DFT results

Ca2HfZrO6 (P42/n), (101) surface by DFT-r2SCAN → surface energy per unit area 1.36 J/m^2
MAX-phase Ti₂GaN, (10-10) surface by DFT-r2SCAN → surface energy per unit area 1.76 J/m^2
monoclinic Sr₂BeSi₂O₇ (C2/c), (130) surface by DFT-r2SCAN → surface energy per unit area 1.10 J/m^2
NaSr2CuTi2Ta2O12 (P42/n), (001) surface by DFT-r2SCAN → surface energy per unit area 1.42 J/m^2
Ta12Ni11B10 (P-6m2), (10-11) surface, no spin by DFT-r2SCAN → surface energy per unit area 2.49 J/m^2
cubic silica (SiO₂) (Pn-3m), (221) surface by DFT-r2SCAN → surface energy per unit area 1.39 J/m^2 [lab value: SiO2 (amorphous): mean surface energy 0.259 J/m² (296 K, surface in air, HF solution calorimetry)]
tetragonal ErTaIr₆ (P4/mmm), (112) surface by DFT-r2SCAN → surface energy per unit area 2.48 J/m^2
hexagonal Ta₆CoB₂ (P-62m), (11-21) surface, non-spin-polarized by DFT-r2SCAN → surface energy per unit area 2.72 J/m^2
orthorhombic Sc₃P (Pnma), (021) surface by DFT-r2SCAN → surface energy per unit area 1.41 J/m^2
B1 hafnium carbide, (100) surface by r²SCAN+rVV10 → surface energy per unit area 2.15 J/m^2 [lab value: HfC (phase not stated): mean surface energy 1.825 J/m² (1773 K, multiphase equilibrium)]
hexagonal Hf₆PtSb₂ (P-62m), (11-21) surface by DFT-r2SCAN → surface energy per unit area 1.71 J/m^2
tetragonal Ta₃P (I-4), (001) surface by DFT-r2SCAN (remark: perhaps lowered by a distortion) → surface energy per unit area 2.55 J/m^2